Simulation summary

Compound & Case & Functional & Remark & Quadrupole coupling C_Q of ⁷¹Ga [MHz] & Field-gradient asymmetry η \\
\hline
amorphous form of InGaZnO4 & Ga atom (with a share of the trapped electrons; neighbours O at 1.84, 1.88 and 1.98 Å; nearest metal In at 2.65 Å; 2.17 Å from the defect) at an O vacancy holding one H (charge -1; as H on metal; the missing O was bonded to 3 In and 1 Ga; nearest metals Ga at 2.0 Å, Ga at 2.2 Å, In at 2.3 Å, In at 2.3 Å and In at 2.9 Å) & HSE06 on r²SCAN geometries & such values missed their lab check; a learned potential made the glass; metals trap two of the electrons, and in HSE06 such forms are almost never as stable as charge +1; includes a lasting rearrangement of the glass & 23.1 & 0.35 \\